Calculated properties

r²SCAN+rVV10 run on clean GaN(10-10) slab, gain peak (mostly the symmetric C-H stretch of CH3 bonded to Si) in the infrared difference spectrum (after less before, reacting groups only, field normal to the surface, 20 cm-1 line width) of the step SiMe3(NMe2) → SiMe3* + NMe2*, cell area 1.0 nm² (remark: not checked against measurements; the product may have lower forms) finished: gain in integrated IR intensity per cell, taken as that of one line of matching height = 13 km/mol